Simulation summary

YMn2Sn2 in I4/mmm, at the lattice parameters of YMn2Ge2 / PBEsol+DMFT / maximum long-time d-shell magnetic moment in the paramagnetic phase: 2.722 μ_B / instantaneous d-shell moment (maximum over sites): 3.088 μ_B
Cd2Ni3Si in R-3m / PBEsol+DMFT / maximum long-time d-shell magnetic moment in the paramagnetic phase: 0.055 μ_B / instantaneous d-shell moment (maximum over sites): 0.939 μ_B / m*/m_band: 1.284
TiZn2Sb in I-4m2, on the lattice of ZrZn2Sb / PBEsol+DMFT / maximum long-time d-shell magnetic moment in the paramagnetic phase: 0.316 μ_B / instantaneous d-shell moment (maximum over sites): 1.783 μ_B / m*/m_band: 1.280
BaMnPF in P4/nmm / PBEsol+DMFT / maximum long-time d-shell magnetic moment in the paramagnetic phase: 4.645 μ_B / instantaneous d-shell moment (maximum over sites): 4.686 μ_B
SrRu2As2 in I4/mmm / PBEsol+DMFT / maximum long-time d-shell magnetic moment in the paramagnetic phase: 0.035 μ_B / instantaneous d-shell moment (maximum over sites): 1.449 μ_B / m*/m_band: 1.107
V2Sn in I4/mmm / PBEsol+DMFT / maximum long-time d-shell magnetic moment in the paramagnetic phase: 0.231 μ_B / instantaneous d-shell moment (maximum over sites): 1.928 μ_B / m*/m_band: 1.347
A15 Mo3Sn / PBEsol+DMFT / maximum long-time d-shell magnetic moment in the paramagnetic phase: 0.070 μ_B / instantaneous d-shell moment (maximum over sites): 1.768 μ_B / m*/m_band: 1.120
PdB in I41/amd / PBEsol+DMFT / maximum long-time d-shell magnetic moment in the paramagnetic phase: 0.016 μ_B / instantaneous d-shell moment (maximum over sites): 0.850 μ_B / m*/m_band: 1.034
RbKPdBr4 in Pmmm, [001]–[100] shear strain: +3.38% / PBEsol+DMFT / maximum long-time d-shell magnetic moment in the paramagnetic phase: 0.017 μ_B / instantaneous d-shell moment (maximum over sites): 0.799 μ_B
Fe8SbAs2P in Imm2 / PBEsol+DMFT / maximum long-time d-shell magnetic moment in the paramagnetic phase: 1.851 μ_B / instantaneous d-shell moment (maximum over sites): 2.381 μ_B / m*/m_band: 2.883
Ti4SiO in P2/m / PBEsol+DMFT / maximum long-time d-shell magnetic moment in the paramagnetic phase: 0.242 μ_B / instantaneous d-shell moment (maximum over sites): 1.663 μ_B / m*/m_band: 1.249
Sr2CoAuP in P4/mmm / PBEsol+DMFT / maximum long-time d-shell magnetic moment in the paramagnetic phase: 1.349 μ_B / instantaneous d-shell moment (maximum over sites): 1.681 μ_B
Rh2Co3 in I4/mmm / PBEsol+DMFT / maximum long-time d-shell magnetic moment in the paramagnetic phase: 0.932 μ_B / instantaneous d-shell moment (maximum over sites): 1.665 μ_B / m*/m_band: 2.258
Co2AlSi2 in P-3m1, (10-10) in-plane biaxial strain of +1.5% / PBEsol+DMFT / maximum long-time d-shell magnetic moment in the paramagnetic phase: 0.043 μ_B / instantaneous d-shell moment (maximum over sites): 1.294 μ_B / m*/m_band: 1.193
CsLiMnTe2 in I-4m2, (001) in-plane biaxial strain of -0.8% / PBEsol+DMFT (remark: not the ground state) / maximum long-time d-shell magnetic moment in the paramagnetic phase: 4.810 μ_B / instantaneous d-shell moment (maximum over sites): 4.830 μ_B
TiTaNbC3 in P-3m1 / PBEsol+DMFT / maximum long-time d-shell magnetic moment in the paramagnetic phase: 0.049 μ_B / instantaneous d-shell moment (maximum over sites): 1.652 μ_B / m*/m_band: 1.043
CaMnCr4Se8 in F-43m, uniaxial strain ∥ [111]: -1% / PBEsol+DMFT / maximum long-time d-shell magnetic moment in the paramagnetic phase: 4.793 μ_B / instantaneous d-shell moment (maximum over sites): 4.816 μ_B
CoCu2Pd2 in P3m1, 16 GPa / PBEsol+DMFT / maximum long-time d-shell magnetic moment in the paramagnetic phase: 1.802 μ_B / instantaneous d-shell moment (maximum over sites): 1.931 μ_B
Pd7Sb in Fm-3m / PBEsol+DMFT / maximum long-time d-shell magnetic moment in the paramagnetic phase: 0.096 μ_B / instantaneous d-shell moment (maximum over sites): 0.696 μ_B / m*/m_band: 1.124
Ti4Co2Al5Ga in I4/mmm / PBEsol+DMFT / maximum long-time d-shell magnetic moment in the paramagnetic phase: 0.296 μ_B / instantaneous d-shell moment (maximum over sites): 1.659 μ_B / m*/m_band: 1.393
PrNiC2 in Amm2 / PBEsol+DMFT / maximum long-time d-shell magnetic moment in the paramagnetic phase: 0.029 μ_B / instantaneous d-shell moment (maximum over sites): 1.064 μ_B / m*/m_band: 1.066
LuCoC in P42/mmc / PBEsol+DMFT / maximum long-time d-shell magnetic moment in the paramagnetic phase: 0.600 μ_B / instantaneous d-shell moment (maximum over sites): 1.535 μ_B / m*/m_band: 2.115
Co2PdPtNi8 in C2/m / PBEsol+DMFT / maximum long-time d-shell magnetic moment in the paramagnetic phase: 1.526 μ_B / instantaneous d-shell moment (maximum over sites): 1.852 μ_B / m*/m_band: 2.999
W2RuPt in P4/mmm / PBEsol+DMFT / maximum long-time d-shell magnetic moment in the paramagnetic phase: 0.057 μ_B / instantaneous d-shell moment (maximum over sites): 1.512 μ_B / m*/m_band: 1.044